First-principles data

Ga₂O₃ in the amorphous state, O atom (bonded to 3 Ga; 3.90 Å from the defect) at interstitial H (charge -1; as H on metal; nearest metals Ga at 1.6 Å, Ga at 2.1 Å, Ga at 2.8 Å, Ga at 2.8 Å and Ga at 3.5 Å)
functional: LAK on r2SCAN geometries
remark: such values missed their lab check; a learned potential made the glass; usually not the lowest form at this charge
¹⁷O NMR quadrupolar coupling parameter C_Q: 4.37 MHz

cubic SrTiO₃, substitutional ruthenium impurity at the titanium site, μ_i = μ_i(pure element) for every species
functional: rev-vdW-DF2 with HSE06 band edges
remark: not checked against measurements
defect formation energy at mid-gap: 6.51 eV
thermodynamically stable charge state at E_F = E_VBM + E_g/2: 1 e

uncovered (111) face of platinum, O atom (in C8H10O2Ru; bonded to C; one of 2 alike) of the adsorbed product of the step Ru(dmbd)(CO)3 → Ru(dmbd)(CO)2* + CO* (dmbd = 2,3-dimethylbutadiene), coverage 0.94 × 10¹⁴ cm⁻²
functional: r2SCAN+rVV10
remark: the program warned about the relaxation's electronic state; the product may have lower forms
oxygen–carbon bond length: 1.17 Å
height along the surface normal, measured from the adsorbate-free slab's topmost heavy atom: 3.0 Å

reaction NH* + O* → OH* + N* on Al-terminated θ-CuAl2(001)
functional: rev-vdW-DF2
N–H distance in the transition state, breaking bond: 1.34 Å
forming H-O bond distance at the TS: 1.23 Å
imaginary frequency of the transition state (magnitude, rigid slab): 1433 cm⁻¹
transition-state net Bader charge of the adsorbate: -3.24 e
ZPE difference between transition state and initial state: -0.11 eV

Ag, substitutional scandium impurity
functional: RPBE
remark: the same calculation in PBEsol missed its lab check
elastic dipole P, with P_ij = P δ_ij (positive for expansion of the host): 1.3 eV

interstitial oxygen in amorphous InGaZnO₄ quenched at 3 K/ps, site forming a peroxide in charge state 0, one O bonded to two Ga (1.93 and 1.94 Å), the other to In (2.25 Å) and Zn (2.38 Å)
functional: HSE06 (relaxed in HSE06)
remark: a learned potential made the glass; not checked against measurements, and a related check on crystals missed; the RPA puts such levels lower in energy; one site in one model
(2−/0) level's depth below the conduction band minimum: 0.83 eV

wurtzite GaN in P63mc, As on N's site next to a vacancy of N, charge +3, atom: As with 4 Ga at 2.24 to 2.32 Å, part of the defect
functional: HSE06 ΔSCF on r2SCAN geometries
remark: such values missed their lab check
As 3d core-level binding energy shift relative to substitutional As on the Ga site in charge state +2: -3.63 eV

missing O atom near the interface of amorphous HfO₂ with amorphous In₃GaZn₂O₈, 0.5 Å into the amorphous In3GaZn2O8 from interface 1, total charge +2, reaction: H in the O vacancy + H on a nearby anion → the vacancy + H2
functional: HISS
remark: one path at one site in one model; not checked against measurements
reverse reaction barrier: 0.18 eV

Xe–Hf pair (neutral atoms, isolated), lowest-energy state found, zero impact parameter, as a function of c.m. collision energy
functional: scalar-relativistic LDA
remark: not checked against measurements; lacks spin-orbit coupling, which matters here
distance of closest approach r_0 at E = 1 eV: 2.422 Å
distance of closest approach r_0 at E = 3 eV: 2.192 Å
distance of closest approach r_0 at E = 10 eV: 1.897 Å
distance of closest approach r_0 at E = 30 eV: 1.601 Å
distance of closest approach r_0 at E = 100 eV: 1.279 Å

gas-phase proton-transfer reaction Rh(CH₂CHCH₂)(CO)₂ + CH₃OH → Rh(CH₃O)(CO)₂ + CH₃CHCH₂
functional: ωB97M-V//ωB97X-D3(BJ)
remark: this method missed its lab check on activation energies; the saddle lies below the separated products
activation enthalpy at 298 K relative to the separated reactants on the singlet surface: 61.3 kJ/mol

clean (111) facet of Cu, reaction Hf(NEtMe)4 → C12H31HfN4* + H* (by C-H scission; Hf(NEtMe)4 = tetrakis(ethylmethylamido)hafnium) at a full inhibitor layer of acetic acid (bound by AcOH → C2H3O2* + ½ H2; 6.7 per nm²), 1.48 nm² supercell, gas pressure 10 Pa
functional: transition-state theory on rev-vdW-DF2//r2SCAN+rVV10
remark: not checked against measurements; the inhibitors move aside, over an unknown barrier; with estimated vibrations
k_B T² d ln k/dT for the reaction from the adsorbed state at 250 °C: 2.51 eV
common logarithm of the forward reaction rate coefficient (per second, from the adsorbed state) at 250 °C: -11.8
log10 of the reaction probability at 250 °C: -28.5

alpha-quartz SiO2 in P3221, N on O's site next to interstitial F, charge -1, C1 symmetry
functional: HSE06 at r2SCAN's lattice
average distance between the defect N atom and 2 neighboring Si atoms: 1.712 Å
F–Si bond length at the defect: 1.715 Å

single Ir adatom at an A-type step on Ir(111) with Ti in every other edge site
functional: transition-state theory on r2SCAN+rVV10
remark: this method missed its lab check on barriers; the added element's arrangement is assumed; the prefactor is assumed, and may be tenfold off; only a scale, as the barrier is under 3 kT
step-edge exchange rate per path for adatom descent at 100 °C: 1.4e+11 s⁻¹
step-edge exchange rate per path for adatom descent at 250 °C: 3.2e+11 s⁻¹
step-edge exchange rate per path for adatom descent at 400 °C: 5.1e+11 s⁻¹

CoSi₂ in Fm-3m, cubic, substitutional carbon impurity at the silicon site
functional: RPBE + defect scattering theory
remark: not checked against measurements
dilute-limit defect resistivity per at.%: 22.2 μΩ cm per at.%

a shorted capacitor of polar (Pca21) Hf0.5Zr0.5O2 (111) between Ru(0001) electrodes, 6 cation planes thick, ordered alloy, hcp Ru strained to fit the film, abrupt single-domain model, polarization counted from cubic fluorite, with 1/2 O added and 1/2 H added for each outermost cation at its top interface, polarized away from the top interface, at the interface that the polarization points toward
functional: r2SCAN+rVV10
remark: not checked against measurements
areal density of Hf(film)–Ru(electrode) contacts: 13.3 per nm²
minimum distance between Hf in the film and Ru in the electrode: 3.01 Å
average contact length d_avg from hafnium in the film to ruthenium in the electrode: 3.31 Å

an O vacancy holding one H in amorphous In-Ga-Zn oxide (In:Ga:Zn = 1:1:2), charge 0, with H bonded to Zn at 1.80 Å, In at 1.87 Å, In at 2.38 Å, and 2.63 Å from the nearest O
functional: DFT (r2SCAN)
remark: a learned potential made the glass
Bader atomic charge of H: -0.43 e

gas-phase dissociation BuPO3H2⁻ → CH3CHCH2CH2P(O)(OH)2 + H⁻, parent molecule: butylphosphonic acid
functional: ωB97M-V//ωB97X-D3(BJ)
remark: not checked against measurements; more diffuse functions might bind the anion more; the ion is at best metastable
D(0 K): 3.01 eV

amorphous 2:1:3 indium-gallium-zinc oxide, H atom (neighbours Zn at 1.69 Å (which has 3 O), In at 2.10 Å (4 O); nearest O at 2.75 and 2.83 Å) at an O vacancy holding one H (charge 0; as H on metal; the missing O was bonded to 2 In, 1 Ga and 1 Zn; nearest metals Zn at 2.1 Å, In at 2.2 Å, In at 2.2 Å, Ga at 2.2 Å and Zn at 3.4 Å)
functional: HSE06 on r2SCAN geometries
remark: a learned potential made the glass; this form is never the stable one in HSE06
s-channel spin population in the atom's projector augmented-wave sphere: 0.032 electrons

the gas-phase dissociative ionization e⁻ + B(allyl)Cl2 → B(allyl)Cl + Cl⁺ + 2 e⁻
functional: ωB97M-V//ωB97X-D3(BJ)
remark: not checked against measurements
thermodynamic threshold energy at 0 K: 17.53 eV

O-deficient, Ba-doped monoclinic HfO₂ (P21/c), 3.12% of cation sites holding Ba and 1.56% of O sites empty for charge neutrality, epitaxially strained to the (111) plane of the polar phase at +3% biaxial strain, in its own lowest-energy orientation, single Hf₃₁BaO₆₃ SQS
functional: r2SCAN+rVV10
mean BEC of Ba: 2.89 e
mean BEC of Hf: 5.14 e
mean BEC of O: -2.57 e

uncovered (110) face of tungsten, C atom (in C6H5CoO; bonded to H, 2 C and Co; one of 5 alike) of reacted CoCp(CO)2 (split into C6H5CoO (on W) and CO (on W)), coverage 0.88 × 10¹⁴ cm⁻²
functional: r2SCAN ΔSCF on r2SCAN+rVV10 geometries
remark: its lab check passed, but had no case like this; other products may be lower
C 1s core-level binding energy (CLBE, Fermi-level reference, aligned to one measured peak): 284.56 eV

*SiBr₄ → *SiBr₃ + *Br over Mo(110)
functional: rev-vdW-DF2
remark: this method missed its lab check; it probably has a faster way to split; no saddle, as the path falls straight to the products; a reactant or product has no intact minimum; further bonds break past the saddle
barrier along the proposed path, relative to the gas-phase reactant: -4.01 eV

CuAu-ordered Ga₀.₅Al₀.₅As, substitutional beryllium impurity at the aluminum site, atomically ordered alloy
functional: DD-RSH-CAM + a hydrogenic model with r2SCAN's band mass
remark: this method missed its lab check
(−/0) level relative to the valence band maximum: 0.04 eV
(−/0) level's depth below the conduction band minimum: 1.99 eV

amorphous 4:2:3 indium-gallium-zinc oxide, interstitial H (charge 0; as H on metal; nearest metals Zn at 1.7 Å, In at 2.4 Å, Zn at 3.0 Å, In at 3.2 Å and Zn at 3.2 Å)
functional: HSE06 on r2SCAN geometries
remark: not checked against measurements; a learned potential made the glass; the structure isn't a minimum in HSE06; this form is never the stable one in HSE06
In, Ga and H hyperfine-induced ESR width (SD of the full spectrum about its centre): 21.8 mT
second-moment width √M_2 of the full In, Ga and H ESR hyperfine envelope omitting the nucleus with the largest share of M_2: 14.0 mT
spin PR (fraction of the ~170-atom supercell): 0.032

wurtzite-structure Al₀.₇₅Sc₀.₂₅N with 16.7% of its cation sites occupied by Ga, 0 GPa, one Al₂₈Sc₁₂Ga₈N₄₈ quasirandom supercell, spatially uniform +P to −P switching through P6_3/mmc
functional: DFT-LDA
P_s along c (ΔP/2): 119.9 μC cm⁻²

wurtzite-structure Al₀.₆₇Sc₀.₃₃N with 8.33% of its cation sites occupied by B, (0001) film, ε_xx = ε_yy = +2%, single SQS cell (Al₂₈Sc₁₆B₄N₄₈)
functional: r2SCAN+rVV10
remark: this method missed its lab check
ε_∞ perpendicular to c: 5.15
high-frequency relative permittivity ε_∞ along c: 5.44

gaseous NOI, name: iodooxonitrogen
functional: binary-encounter-Bethe (BEB) theory on Hartree-Fock orbitals with an ωB97M-V threshold
remark: not checked against measurements
total ionisation cross section σ_ion for 70 eV electrons: 8.01 Å²
total ionisation cross section σ_ion for 100 eV electrons: 7.62 Å²
total ionisation cross section σ_ion for 200 eV electrons: 5.91 Å²
total ionisation cross section σ_ion for 500 eV electrons: 3.42 Å²
total ionisation cross section σ_ion for 1000 eV electrons: 2.07 Å²

a Si dangling bond (backed by three O) near the interface of SiO2 on Si0.5Ge0.5(001) strained to Si, 3.6 Å into the amorphous SiO2 from interface 2, total charge 0, reaction: Si• + HF → Si-F + H
functional: RPBE + transition-state theory with a kT/h prefactor
remark: one path at one site in one model; the released atom ends up bonded, not free; more than one step, with one saddle converged; not checked against measurements
base-10 logarithm of the zero-point-corrected forward rate in s⁻¹ at 125 °C: 3.6
base-10 logarithm of the zero-point-corrected forward rate in s⁻¹ at 400 °C: 7.6

clean, unfunctionalized surface of amorphous Al₂O₃, inhibitor layer of aniline (bound by aniline → C6H6N* + H*), slab cell with a surface area of 1.11 nm²
functional: ωB97M-V//r2SCAN+rVV10
remark: r2SCAN+rVV10 missed its lab check on layers' densities and losses; one patch of a glass that a learned potential made
θ_sat, until sites run out or further molecules gain over 0.7 eV less than the first: 1.8 molecules per nm²

Mo at the Σ3 symmetric tilt boundary with (112) boundary plane and [1-10] tilt axis in fcc Rh, solute coverage of one atom per 0.71 nm²
functional: RPBE
remark: only its sign in r2SCAN was checked against measurements
solute-induced change in the work of separation per solute atom in the Rice-Wang model, solute staying where cleavage leaves it (negative = embrittling): 0.24 eV

adsorbate-free wurtzite ZnO(10-10), ligand transfer O* + NbCl5 → O-NbCl4* + Cl*, which hands Cl to a top Zn atom (originally bonded to 3 O), A = 1.34 nm² per surface cell
functional: transition-state theory on RPBE//r2SCAN+rVV10
remark: not checked against measurements; a higher saddle may lie on the way
log10 of the rate coefficient in s⁻¹ for crossing the activation barrier from the adsorbed state, 150 °C: 11.9
log10 of the rate coefficient in s⁻¹ for crossing the activation barrier from the adsorbed state, 250 °C: 12.1

hydroxylated monoclinic HfO2(-111), with 2.3 terminal OH and 2.3 bridging OH per nm², C atom (bonded to 3 H and C) of intact adsorbed acetic acid, coverage 0.76 per nm²
functional: r2SCAN+rVV10
remark: at best metastable, as a reacted form is lower
carbon–hydrogen bond length: 1.09 Å
C–C bond length: 1.49 Å
height along the surface normal, measured from the adsorbate-free slab's topmost heavy atom: 2.1 Å